{"compound": "cubic K₃SbS₃", "space_group": "P2₁3", "method": "an optimally tuned hybrid with spin-orbit coupling", "calculated energy band gap [eV]": 4.52}
{"compound": "orthorhombic Ac₃BiSc₂S₆", "space_group": "Cmc2₁", "method": "r²SCAN+rVV10", "total magnetic moment per atom [Bohr magnetons per atom]": 0.00}
{"compound": "orthorhombic Bi₁₄Mg₃Ni₅As₂O₄₈", "space_group": "Cmmm", "method": "r²SCAN+U", "remark": "the magnetic order is undecided", "maximum local magnetic moment [μ_B]": 1.69, "saturation magnetisation μ_0M_s [T]": 0.03, "magnitude of the spin polarization at the Fermi level [%]": 8, "ferromagnetic stabilization energy relative to the lowest competing magnetic order [meV per magnetic atom]": -9}
{"compound": "Cu6Zn7Al4Se16", "space_group": "I-43m", "system": "(110) surface", "method": "DFT-r2SCAN", "remark": "may be polar", "E_surf [J/m2]": 0.49}
{"compound": "monoclinic CsTi₃O₆", "space_group": "C2/m", "method": "DFT-r2SCAN", "elastic shear modulus [GPa]": 30, "Young's modulus [GPa]": 79}
{"compound": "tetragonal FeGa₄", "space_group": "P4/mmm", "system": "(001) slab", "method": "DFT-r2SCAN", "work function φ [eV]": 4.19}
{"compound": "trigonal Sc₄As₂S₃", "space_group": "P-3m1", "method": "DFT-HSE06", "calculated lowest direct bandgap [eV]": 1.73, "calculated fundamental gap including spin–orbit effects [eV]": 0.62}
{"compound": "monoclinic Yb₂LuTaO₆", "space_group": "P2₁/c", "method": "DFT-r2SCAN", "mean atomic volume [Å3/atom]": 12.8}